DFT results

- rock-salt aluminum arsenide: GGA-PBEsol DOS within ~0.2 eV of EF 0.395 states/eV per atom, Fermi velocity averaged over the Fermi surface 7.545 10⁵ m/s, modulus of rigidity (Hill average) 35.56 GPa, E_VRH 94.26 GPa, E − EZB 199.0 meV atom⁻¹; vs measured: AlAs (F-43m): shear modulus 42.4 GPa, Young's modulus 116 GPa